{"compound": "wurtzite MgS", "system": "hexagonal wurtzite as starting point", "method": "r²SCAN+D3(BJ)", "ΔE relative to P63mc [meV per atom]": -6.78}
{"compound": "SiC", "space_group": "P63/mmc", "method": "r²SCAN+D3(BJ)", "remark": "doubtful: it includes the strain energy of another functional's geometry", "ΔE relative to P63mc [meV per atom]": 830.6}
{"compound": "ZnS", "space_group": "P6₃/mmc", "method": "vdW-DF-cx", "ΔE relative to P63mc [meV per atom]": 181.4}
{"compound": "zinc-blende WN", "method": "PET-OMAD-S (machine-learned potential)", "ΔE relative to P63mc [meV per atom]": 447.1}
{"compound": "2H-SnS₂", "space_group": "P3̄m1", "method": "PBE+D3(BJ)", "ΔE relative to P63mc [meV per atom]": -1.18}
{"compound": "zinc-blende GaN", "space_group": "F-43m", "method": "LDA", "remark": "doubtful: it includes the strain energy of another functional's geometry", "ΔE relative to P63mc [meV per atom]": -276.1}
{"compound": "MoN", "space_group": "I4/mmm", "method": "PET-MAD-S 1.6 (machine-learned potential)", "remark": "doubtful: it includes the strain energy of another functional's geometry", "ΔE relative to P63mc [meV per atom]": 282.9}